DFT results

Within PBEsol + Boltzmann transport with a constant mean free path, BaIrIn4 (Pmma) (r2SCAN structure, axes b < c < a) (remark: the same calculation in r2SCAN missed its lab check) is found to have a Hall carrier density at 295 K from the absolute value of the average Hall coefficient of 0.545 ×10²² cm⁻³ and a Hall mobility at 295 K normalized to a 1 nm mean free path of 4.14 cm2/V·s. Within PBEsol + Boltzmann transport with a constant mean free path, Pt5Ti3 (Ibam) (r2SCAN structure, axes a < c < b) (remark: the same calculation in r2SCAN missed its lab check) is found to have a Hall carrier density at 295 K from the absolute value of the average Hall coefficient of 3.59 ×10²² cm⁻³ and a Hall mobility at 295 K normalized to a 1 nm mean free path of 0.828 cm2/V·s. GaNiHf (P-62m) (r2SCAN structure) was studied in PBEsol + Boltzmann transport with a constant mean free path (remark: the same calculation in r2SCAN missed its lab check; may not be converged; so anisotropic that a polycrystal's value can lie far from the mean; numerically unsure, as it hardly conducts in one direction), where its Hall carrier density at 295 K from the absolute value of the average Hall coefficient equals 0.388 ×10²² cm⁻³. Within LAK + Boltzmann transport with a constant mean free path, C14 Laves phase Au2K (r2SCAN structure) (remark: the same calculation in r2SCAN missed its lab check) is found to have a Hall carrier density at 295 K from the absolute value of the average Hall coefficient of 2.82 ×10²² cm⁻³ and a Hall mobility at 295 K normalized to a 1 nm mean free path of 1.09 cm2/V·s. Within PBEsol + Boltzmann transport with a constant mean free path, ZrIn2 (I41/amd) (r2SCAN structure) (remark: the same calculation in r2SCAN missed its lab check) is found to have a Hall carrier density at 295 K from the absolute value of the average Hall coefficient of 4.38 ×10²² cm⁻³ and a Hall mobility at 295 K normalized to a 1 nm mean free path of 0.632 cm2/V·s. Within r2SCAN + Boltzmann transport with a constant mean free path, RuSb (Pnma) (r2SCAN structure, axes b < a < c) (remark: this method missed its lab check) is found to have a Hall carrier density at 295 K from the absolute value of the average Hall coefficient of 3.90 ×10²² cm⁻³ and a Hall mobility at 295 K normalized to a 1 nm mean free path of 1.30 cm2/V·s. antiperovskite La3AlN (Pm-3m) (r2SCAN structure) was studied in r2SCAN+SOC + Boltzmann transport with a constant mean free path (remark: the same calculation in r2SCAN missed its lab check; without dispersion, so weakly bound layers or chains may lie too far apart), where its Hall carrier density at 295 K from the absolute value of the average Hall coefficient equals 3.37 ×10²² cm⁻³ and its Hall mobility at 295 K normalized to a 1 nm mean free path equals 0.809 cm2/V·s. Lu3BC3 (Cmcm) (r2SCAN structure, axes a < b < c) was studied in r2SCAN + Boltzmann transport with a constant mean free path (remark: this method missed its lab check; the bands' parts of the mean Hall coefficient nearly cancel, so unequal scattering could change even its sign), where its Hall carrier density at 295 K from the absolute value of the average Hall coefficient equals 1.40 ×10²² cm⁻³ and its Hall mobility at 295 K normalized to a 1 nm mean free path equals 0.820 cm2/V·s.